DFT results

amorphous InGaZnO4 with 6.9 OH per nm², reaction O-H* + Hf(NMe2)4 → O-Hf(NMe2)3* + HNMe2 (first ligand exchange), 1.16 nm² cell / rev-vdW-DF2//r²SCAN+rVV10 (remark: r2SCAN+rVV10 missed its lab check on barriers; a barrierless path may exist; a higher saddle may lie on the way; a lower path may exist; one patch of a glass that a learned potential made) / apparent activation energy (TS relative to the separated reactants): -1.13 eV / energy barrier of the reverse surface reaction, from adsorbed products: 1.09 eV / ΔE‡_overall, largest rise from any state to a subsequent one, desorption step included: 0.81 eV
a-SiOCN (11 at.% H, Si40O40N18C10H14 supercell), reaction Si-O + H2O → Si-OH + H-O of one molecule with one Si-O bond, attack on Si bonded to 2 O and 2 C, cleaving one 1.68 Å bond to O that bridges 2 Si at 133°, site chosen for low TS energy / PBE0-D3(BJ) on r²SCAN+rVV10 geometries (remark: barely checked against measurements; the glass is a bond-switching model; probably about 0.2 eV too low, to judge by coupled cluster on molecules; the attacked bond doesn't fully break) / ETS (vs. free gas + empty glass): 0.43 eV / activation energy relative to the molecule's lowest-energy state next to the bond: 0.66 eV
low-cristobalite SiO2(101) with 4.9 single silanol groups per square nanometre, reaction O-Sn(NMe2)3* + H → O-Sn(NMe2)2* + HNMe2 (ligand's removal by a hydrogen atom; following O-H* + Sn(NMe2)4 → O-Sn(NMe2)3* + HNMe2; the grafted Sn is bonded to one O of the surface), 1.63 nm² supercell / HSE06-D3(BJ)//r²SCAN+rVV10 with a ωB97M-V cluster correction (remark: not checked against measurements; a barrierless path may exist; a lower path may exist) / apparent activation energy (TS relative to the separated reactants): 0.15 eV / energy barrier of the reverse surface reaction, from adsorbed products: 2.62 eV
amorphous HfO2 film surface with an areal OH density of 6.7/nm², reaction HfCl4 → HfCl3* + Cl* at a full inhibitor layer of butanethiol (bound by BuSH + OH* → C4H9S* + H2O; 3.3 per nm²), less one molecule per cell,, surface cell area 1.19 nm² / optB88-vdW//r²SCAN+rVV10 (remark: not checked against measurements; one patch of a glass that a learned potential made) / apparent barrier (transition state vs. separated reactants): -0.85 eV / reaction barrier from the adsorbed state: 0.86 eV / shift of the transition-state energy by the inhibitor, inhibited less uninhibited surface, each at its best site: 1.15 eV / ΔE, separated reactants → adsorbed products: -1.12 eV
amorphous Si3N4 surface with 4.3 NH2 nm⁻² and 4.3 NH nm⁻², reaction N-H* + HfCl4 → N-HfCl3* + HCl at a full inhibitor layer of acetic acid (bound by AcOH + NH2* → C2H3O2* + NH3; 4.3 per nm²), less one molecule per cell,, surface cell area 1.16 nm² / rev-vdW-DF2//r²SCAN+rVV10 (remark: not checked against measurements; its edge-sharing tetrahedra may be unusually reactive; one patch of a glass that a learned potential made; the slab has a lower form) / apparent barrier (transition state vs. separated reactants): -0.26 eV / reaction barrier from the adsorbed state: 1.51 eV / shift of the transition-state energy by the inhibitor, inhibited less uninhibited surface, each at its best site: 0.81 eV / ΔE, separated reactants → adsorbed products: -0.43 eV / net reaction energy with reactants and products at infinite separation: -0.40 eV
amorphous Ta2O5 film surface with an areal OH density of 4.7/nm², reaction O-H* + Ru(tmm)(CO)3 → O-Ru(CO)3(tmm·H)* (Ru(tmm)(CO)3 = tricarbonyl(trimethylenemethane)ruthenium) at a full inhibitor layer of acetylacetone (enol) (bound by Hacac + OH* → C5H7O2* + H2O; 3.1 per nm²), less one molecule per cell,, surface cell area 1.27 nm² / rev-vdW-DF2//r²SCAN+rVV10 (remark: not checked against measurements; one patch of a glass that a learned potential made; the slab has a lower form) / apparent barrier (transition state vs. separated reactants): 0.52 eV / reaction barrier from the adsorbed state: 1.29 eV / shift of the transition-state energy by the inhibitor, inhibited less uninhibited surface, each at its best site: 0.18 eV / ΔE, separated reactants → adsorbed products: -0.29 eV
borophosphosilicate glass (BPSG) with 3 B and 2 P atoms per 14 Si atoms (Si28B6P4O75 cell), reaction B-O + HF → B-F + H-O of one molecule with one B-O bond, at one 1.37 Å bond of the attacked BO3 unit, selected for low transition-state energy, the leaving O bridging 1 B and 1 Si at an angle of 127° / r²SCAN on r²SCAN+rVV10 geometries (remark: barely checked against measurements; the glass is a bond-switching model; probably about 0.2 eV too low, to judge by coupled cluster on molecules) / ETS (vs. free gas + empty glass): 0.66 eV / activation energy relative to the molecule's lowest-energy state next to the bond: 0.99 eV
amorphous WO3 with 4.1 OH per nm² (a model of tungsten's native oxide), reaction [C2H5O]* + MoO2Cl2 → Cl* + [C2H5O]MoO2Cl at a full inhibitor layer of ethanol (bound by EtOH + OH* → C2H5O* + H2O; 3.4 per nm²), less one molecule per cell,, 1.46 nm² cell / optB88-vdW//r²SCAN+rVV10 (remark: not checked against measurements; from a constrained structure, not a true saddle; one patch of a glass that a learned potential made; the true top may be higher) / apparent barrier (transition state vs. separated reactants): 0.24 eV / reaction barrier from the adsorbed state: 1.01 eV
hydroxylated monoclinic ZrO2(-111), with 4.5 bridging OH per nm², reaction BuPO3H2 → O2P(OH)Bu* + H* (by O-H scission; BuPO3H2 = butylphosphonic acid), 1.33 nm² cell / rev-vdW-DF2//r²SCAN+rVV10 (remark: r2SCAN+rVV10 missed its lab check on barriers; a lower path may exist) / apparent barrier (transition state vs. separated reactants): -2.22 eV
Cu (111), bare, reaction [C11H19O2]* + Ru(tmm)(CO)3 → [C11H19O2]Ru(tmm)(CO)2* + CO (Ru(tmm)(CO)3 = tricarbonyl(trimethylenemethane)ruthenium) at a full inhibitor layer of 2,2,6,6-tetramethyl-3,5-heptanedione (enol) (bound by Hthd → C11H19O2* + ½ H2; 1.3 per nm²), surface cell area 1.48 nm² / optB88-vdW//r²SCAN+rVV10 (remark: not checked against measurements; from a constrained structure, not a true saddle) / apparent barrier (transition state vs. separated reactants): 1.34 eV / reaction barrier from the adsorbed state: 1.63 eV
HfAl2O5 glass, reaction Hf-O + H2O → Hf-OH + H-O of one molecule with one Hf-O bond, one Hf–O bond (2.07 Å, chosen for a low saddle-point energy), Hf under attack 7-fold coordinated by O, leaving O shared by 2 Al and 1 Hf at 103° and 104° to the bond / r²SCAN on r²SCAN+rVV10 geometries (remark: barely checked against measurements; a learned potential made the glass; other bonds change too; probably about 0.2 eV too low, to judge by coupled cluster on molecules; the search is unsure in glasses with a metal; the attacked bond doesn't fully break; includes a lasting rearrangement of the glass) / ETS (vs. free gas + empty glass): 0.24 eV
Ru (0001), bare, reaction [C2H3N3]* + Ru(tmm)(CO)3 → [C2H3N3]Ru(tmm)(CO)2* + CO (Ru(tmm)(CO)3 = tricarbonyl(trimethylenemethane)ruthenium) at a full inhibitor layer of 1,2,4-triazole (bound by triazole → C2H3N3*; 3.8 per nm²), less one molecule per cell,, surface cell area 1.57 nm² / r²SCAN+rVV10 (remark: not checked against measurements; the top may be a constrained point on the way into the layer) / apparent barrier (transition state vs. separated reactants): -0.69 eV
clean TiN(100), reaction Zr(NMe2)4 → C8H23N4Zr* + H* (by C-H scission, on the surface's metal atoms; Zr(NMe2)4 = tetrakis(dimethylamido)zirconium) at a full inhibitor layer of bis(dimethylamino)dimethylsilane (bound by SiMe2(NMe2)2 → SiC4H12N* + C2H6N*; 1.1 per nm²), less one molecule per cell,, surface cell area 1.78 nm² / rev-vdW-DF2//r²SCAN+rVV10 (remark: not checked against measurements; its electronic state is in doubt) / apparent barrier (transition state vs. separated reactants): -1.31 eV / reaction barrier from the adsorbed state: 1.40 eV / shift of the transition-state energy by the inhibitor, inhibited less uninhibited surface, each at its best site: 0.41 eV / ΔE, separated reactants → adsorbed products: -2.01 eV
hydrogenated amorphous silicon carbonitride (SiCN:H) with 39% H (modelled as Si36N22C28H54), reaction Si-C + HF → Si-F + H-C of one molecule with one Si-C bond, lowest found in a search over such bonds / r²SCAN on r²SCAN+rVV10 geometries (remark: barely checked against measurements; the glass is a bond-switching model; probably about 0.2 eV too low, to judge by coupled cluster on molecules) / ETS (vs. free gas + empty glass): 0.31 eV
amorphous Al2O3 film surface with an areal OH density of 7.2/nm², reaction O-H* + AlMe2(OiPr) → O-AlMe(OiPr)* + CH4 (AlMe2(OiPr) = isopropoxodimethylaluminium) at a full inhibitor layer of acetylacetone (enol) (bound by Hacac + OH* → C5H7O2* + H2O; 3.6 per nm²), surface cell area 1.11 nm² / optB88-vdW//r²SCAN+rVV10 (remark: not checked against measurements; one patch of a glass that a learned potential made; the slab has a lower form) / apparent barrier (transition state vs. separated reactants): -0.18 eV / reaction barrier from the adsorbed state: 1.56 eV / shift of the transition-state energy by the inhibitor, inhibited less uninhibited surface, each at its best site: 1.64 eV / ΔE, separated reactants → adsorbed products: -2.07 eV / net reaction energy with reactants and products at infinite separation: -1.95 eV
amorphous hydrogenated silicon with 10 at.% hydrogen content (simulated as H12Si108), reaction Si-Si + H2O → Si-OH + H-Si of one molecule with one Si-Si bond, lowest of all such bonds tested / PBE0-D3(BJ) on r²SCAN+rVV10 geometries (remark: barely checked against measurements; a learned potential made the glass; some cells of the glass have a lower form; probably about 0.2 eV too low, to judge by coupled cluster on molecules) / ETS (vs. free gas + empty glass): 0.49 eV
clean Si(001)-2×1 with rebonded SB steps, reaction SiH3CH3(g) → SiH2CH3* + H* (dissociative adsorption) at two neighbouring rebonded atoms at a step's foot (bare Si and bare Si), 4.73 nm² cell / RPBE//r²SCAN+rVV10 (remark: r2SCAN+rVV10 missed its lab check on barriers; the steps were kept buckled, though a level form with spins is lower in some methods) / apparent activation energy (TS relative to the separated reactants): 0.18 eV
W (110), bare, reaction Mo(C6H6)2 → C12H11Mo* + H* (by C-H scission) at a full inhibitor layer of aniline (bound by aniline → C6H6N* + ½ H2; 2.0 per nm²), less one molecule per cell,, surface cell area 1.48 nm² / optB88-vdW//r²SCAN+rVV10 (remark: not checked against measurements; a structure isn't fully relaxed; an unconfirmed saddle) / apparent barrier (transition state vs. separated reactants): -3.04 eV / shift of the transition-state energy by the inhibitor, inhibited less uninhibited surface, each at its best site: -0.18 eV
Mo (110), bare, reaction [C6H5N]H* + TaCl5 → [C6H5N]TaCl4* + HCl at a full inhibitor layer of aniline (bound by aniline → C6H6N* + ½ H2; 2.6 per nm²), surface cell area 1.54 nm² / optB88-vdW//r²SCAN+rVV10 (remark: not checked against measurements) / apparent barrier (transition state vs. separated reactants): 0.01 eV / reaction barrier from the adsorbed state: 1.05 eV / ΔE, separated reactants → adsorbed products: -0.58 eV / net reaction energy with reactants and products at infinite separation: -0.01 eV
As2Se3 glass, reaction As-As + H2O → As-OH + H-As of one molecule with one As-As bond, at one 2.57 Å bond picked as typical, with the attacked As bonded to 2 Se and 1 As, and the leaving As to 2 Se and 1 As at angles of 96° and 97° to the bond / r²SCAN+rVV10 (remark: barely checked against measurements; a learned potential made the glass; probably about 0.2 eV too low, to judge by coupled cluster on molecules; the highest of 2 saddles; a higher saddle may lie on the way) / ETS (vs. free gas + empty glass): 1.96 eV / activation energy relative to the molecule's lowest-energy state next to the bond: 2.21 eV
amorphous SiBCN with 8% H (modelled as Si28B24N54C8H10), reaction Si-N + HF → Si-F + H-N of one molecule with one Si-N bond, at one 1.78 Å bond picked as typical, with the attacked Si bonded to 4 N, and the leaving N to 3 Si at angles of 111° and 122° to the bond / r²SCAN on r²SCAN+rVV10 geometries (remark: barely checked against measurements; the glass is a bond-switching model; this glass's gap and easiest reactions may be those of defects; probably about 0.2 eV too low, to judge by coupled cluster on molecules) / ETS (vs. free gas + empty glass): 1.02 eV / activation energy relative to the molecule's lowest-energy state next to the bond: 1.36 eV
otherwise H-terminated 4H-SiC(0001), reaction B(CH3)3(g) → B(CH3)2* + CH3* (dissociative adsorption) at two neighbouring top atoms (bare Si and bare Si), 0.98 nm² supercell / rev-vdW-DF2//r²SCAN+rVV10 (remark: r2SCAN+rVV10 missed its lab check on barriers; a spin crossing wasn't calculated; its electronic state is in doubt) / apparent activation energy (TS relative to the separated reactants): -0.76 eV
hydroxylated wurtzite ZnO(0001) surface with a bridging OH density of 5.6 nm⁻², reaction O-H* + Sn(OMe)4 → O-Sn(OMe)3* + MeOH (first ligand exchange), 1.08 nm² supercell / ωB97M-V//r²SCAN+rVV10 (remark: r2SCAN+rVV10 missed its lab check on barriers; the polar slab has an unscreened field) / apparent activation energy (TS relative to the separated reactants): -2.46 eV / energy barrier of the reverse surface reaction, from adsorbed products: 0.13 eV
a-SiCN:H with 21 at.% H (modeled as Si46N32C26H28), reaction Si-H + HF → Si-F + H2 of one molecule with one Si-H bond, at one 1.49 Å bond picked as typical, with the attacked Si bonded to H at 1.49, N at 1.80, C at 1.88 and C at 1.96 Å, and the leaving H to 1 Si / r²SCAN+rVV10 (remark: barely checked against measurements; the glass is a bond-switching model; this glass's gap and easiest reactions may be those of defects; probably about 0.2 eV too low, to judge by coupled cluster on molecules) / ETS (vs. free gas + empty glass): 1.08 eV / activation energy relative to the molecule's lowest-energy state next to the bond: 1.65 eV
a-MoO3 with 4.1 OH/nm² (Mo native oxide model), reaction O-H* + HfCl4 → O-HfCl3* + HCl at a full inhibitor layer of 3-hexyne (bound by hexyne + H* → C6H11*; 2.7 per nm²), surface cell area 1.46 nm² / rev-vdW-DF2//r²SCAN+rVV10 (remark: not checked against measurements; from a constrained structure, not a true saddle; one patch of a glass that a learned potential made; the products lie above the transition state) / apparent barrier (transition state vs. separated reactants): 0.03 eV / shift of the transition-state energy by the inhibitor, inhibited less uninhibited surface, each at its best site: 0.52 eV